{"compound": "amorphous InGaZnO4", "system": "In atom (bonded to 6 O; 2.89 Å from the defect) at interstitial H (charge +1; as a hydroxyl; nearest metals Zn at 2.4 Å, In at 2.7 Å, In at 2.9 Å, Zn at 2.9 Å and In at 2.9 Å)", "method": "HSE06 on r2SCAN geometries", "remark": "such values missed their lab check, which had only other elements; a learned potential made the glass; includes a lasting rearrangement of the glass", "quadrupole coupling C_Q of ¹¹⁵In [MHz]": 200}